Simulation summary

| crystal | symmetry | system | theory | remark | result |
|---|---|---|---|---|---|
| ordered Hf0.5Zr0.5O2 | Pc | substitutional aluminum impurity at the hafnium site complexed with a substitutional nitrogen impurity at the oxygen site (Al_Hf–N_O), polar orthorhombic phase, Hf and Zr in alternate (001) planes, charge +1, spin 1/2, on the O site with 2 Hf and 1 Zr at a mean 2.11 Å, about C1 symmetry, nucleus: Zr with 7 O at 2.04 to 2.30 Å, 3.08 Å from the atom with the most spin | r²SCAN on HSE06 geometries | the isotropic part is numerically unsure by about 3 MHz; the isotropic part lacks core polarization; in a test radical the isotropic part was over 25% off the all-electron value | isotropic component of the ⁹¹Zr hyperfine tensor -18.0 MHz |
| Al3Zr | I4/mmm | interstitial O next to a vacancy of Al, vacancy on the 4e Al site, D023 structure | r²SCAN + defect scattering theory | not checked against measurements | orientationally averaged specific residual resistivity (dilute limit) 52.5 μΩ cm per at.%; residual resistivity increase per at.% of defects along [100], dilute limit 41.5 μΩ cm per at.%; residual resistivity increase per at.% of defects along [001], dilute limit 74.4 μΩ cm per at.% |
| Ga-on-Al substitutional defect near the amorphous Al2O3/amorphous In3GaZn2O8 heterointerface | - | 5.1 Å into the amorphous Al2O3 from interface 1, at a site bonded to 5 O, Fermi level at the VBM of amorphous In3GaZn2O8, against α-Ga and fcc Al | HSE06 | one site in one model; a hybrid's energy for a metal is a doubtful reference; not checked against measurements | E^f (q = 0) 3.02 eV |
| reaction of adsorbed AlCl2 with adsorbed CuI to form adsorbed AlCl2I and an adsorbed copper atom on Al/Cu-terminated θ-CuAl2(101) | - | - | rev-vdW-DF2 | this method missed its lab check; the saddle is only one stage's, and another may be higher; DFT didn't follow the whole path | Ea relative to separately adsorbed reactants 0.18 eV |
| the reaction W(CH3)(CH)* → W(CH3)* + CH* on W(110) | - | - | rev-vdW-DF2 | - | dTS(W-C), breaking bond 4.16 Å; rigid-slab imaginary frequency at the first-order saddle point, given as a positive number 154 1/cm; net atomic Bader charges summed over the adsorbate in the transition state -0.93 e; E_ZPE(TS) − E_ZPE(IS) 0.00 eV |
| amorphous In-Ga-Zn-O (In:Ga:Zn = 3:2:1) | - | O atom (bonded to 1 Ga and 3 Zn; 2.69 Å from the defect) at an O vacancy (charge 0; the missing O was bonded to 1 In, 1 Ga and 2 Zn; nearest metals In at 1.7 Å, Zn at 1.9 Å, Zn at 2.2 Å, Ga at 2.6 Å and In at 3.6 Å) | r²SCAN | not checked against measurements; a learned potential made the glass; includes a lasting rearrangement of the glass; with the core hole its sign may differ | initial-state O 1s core-level binding energy shift relative to the O average in the defect-free film 0.28 eV; O 1s BE shift (initial state only, same atom, defective minus pristine) 0.29 eV |
| XeF2 on bare beta-Si3N4(0001) | - | coverage 0.67 per nm², reacted: split into Xe (on Si) and 2 × F (on Si), 2 Xe-F bonds opened | r²SCAN+rVV10 | the surface is metastable, as it has a lower form | Ec^nl contribution to E_ads -0.25 eV |
| supported Re_6 cluster on bare β-phase Mo2N(001) | - | - | PBEsol | the same calculation in r2SCAN+rVV10 missed its lab check; reactions weren't searched for, so a lower one may exist | energy of the surface-bond-breaking configuration relative to the lowest-energy intact configuration -1.08 eV |
| wurtzite GaN | P63mc | Mn on Ga's site next to a vacancy of N, charge +2, spin 3/2, about Cs symmetry, nucleus: Ga with 3 N at 1.89 Å, 3.45 Å from the atom with the most spin | DD-PBE0 on HSE06 geometries | may be spin-contaminated | CQ(⁶⁹Ga) 88.1 MHz; atomic spin population (Voronoi partitioning) -0.129 electrons |
| free-standing Hf0.5Zr0.5O2 slab (parent phase: polar orthorhombic Pca21, orientation: (111), cation layers: 6) | - | polarization parallel to c, Hf and Zr on alternate planes, 1×2 cell, 2 × (OH⁻ added at the polarization's positive face, H⁺ added at its negative face), 2 Y substituting Hf and 1 O vacancy per 91 Å² cell, dopants in the outermost cation layer at the polarization's negative face | r²SCAN+rVV10 | not checked against measurements; includes a lasting rearrangement of the host; sensitive to the arrangement of H; the k-mesh can miss a band edge | IE (positive polar face) 6.58 eV; ionization energy of the negative polar surface 5.42 eV; electron affinity χ of the positively poled surface 2.67 eV; χ (P⁻ surface) 1.51 eV; calculated band gap (counting any surface states) 3.92 eV |
| the reaction SiH2N(C(CH3)(NCH3))(CH3)* → SiHN(C(CH3)(NCH3))(CH3)* + H* on Ni/Si-terminated NiSi(010) (axes b < a < c) | - | - | r²SCAN+rVV10//rev-vdW-DF2 | the same calculation in rev-vdW-DF2 missed its lab check; the surface itself rearranges; the saddle is mainly another motion than the bond's breaking | ETS − EIS, with the adsorbed reactant as initial state 0.12 eV |
| H/Ge(111) at a coverage of one H on every top-layer Ge atom | - | etch step (*Ge)GeH2F → *GeH + GeHF(g) (GeHF leaving), supercell cross-section 1.25 nm² | HSE06-D3(BJ)//r²SCAN+rVV10 | its k-points omit Γ, so the gap may be too wide | bottom of the slab's unoccupied states relative to vacuum at the end of the step, with any evolved gas removed -3.06 eV |